First-principles data

Compound, Space group, System, Method, Remark, Surface energy [J/m²]
SrAgTaS4(100) surface, "P21/m, no. 11", 11.8 Å thick film, rev-vdW-DF2, doubtful: it includes the strain energy of another functional's geometry, 0.63
L21 TiCu2Al(110) surface, -, 6.3 Å thick film, HISS, doubtful: it includes the strain energy of another functional's geometry, 2.06